Crystal	Space group	Case	Method	Remark	Result
FeCoTe4	#10	free-standing 2D crystal, 1 layer thick	r2SCAN	doubtful: it includes the strain energy of another functional's geometry	energy of formation -0.04 eV/atom
Si7C4Ge3	#146	-	GFN1-xTB (tight binding)	-	elastic constant C13 61.97 GPa; elastic constant C33 269.5 GPa; elastic constant C44 66.50 GPa; Poisson's ratio (Hill average) 0.254; Vickers hardness (empirical estimate) 11.50 GPa
Sr2IrN2	I4/mmm	-	TM	-	volume 18.8 Å³/atom
InAl2As2Sb	#156	sulfur on the arsenic site (S_As) (site 3 of 4), 1 in every 12 substituted	HSE06	-	calculated gap between filled and empty levels 0.000 eV
HfZr3NbS10	#156	selenium on the sulfur site (Se_S) (site 7 of 10), 1 in every 30 substituted	r2SCAN+D3(BJ)	-	lattice constant a 3.610 Å; lattice constant c 29.26 Å; mean distance from the doped site to its 3 nearest neighbours 2.655 Å; change in volume per atom 0.574 %
TaRh2Al	#139	-	PBEsol+DMFT	-	calculated band gap 0.00 eV
CrAlSe3	#36	neutral chromium self-interstitial (Cr_i), 30-atom cell, chemical potentials of the pure elements	r2SCAN+rVV10	-	defect formation energy 0.64 eV
CdHg6ZnSe8	#111	neutral selenium antisite on the mercury site (Se_Hg) (site 3 of 3), 32-atom cell, chemical potentials of the pure elements	PET-OMat-S (machine-learned potential)	-	defect formation energy 1.49 eV